r2SCAN+rVV10 predicts that butyl(dimethylamino)dimethylsilane adsorbed on amorphous HfO2 with 6.7 OH per nm² (1.19 nm² cell) (remark: crowded by its periodic images; one patch of a glass that a learned potential made) has a dipole moment change per cell upon adsorption (positive end outward = positive) of 0.20 e Å, a ΔZPE for adsorption of 0.10 eV and a ΔS_ads (harmonic, 250 °C, 1 bar) of -236 J/(mol K).

r2SCAN+rVV10 gives H2O adsorbed on a full inhibitor layer of 1,2,4-triazole (bound by triazole + OH* → C2H2N3* + H2O; 3.4 per nm²) on amorphous SiO2 with 4.1 OH per nm² (1.45 nm² cell) (remark: one patch of a glass that a learned potential made; the slab has a lower form) a dipole moment change per cell upon adsorption (positive end outward = positive) of 0.30 e Å, a ΔZPE for adsorption of 0.12 eV and a ΔS_ads (harmonic, 250 °C, 1 bar) of -165 J/(mol K).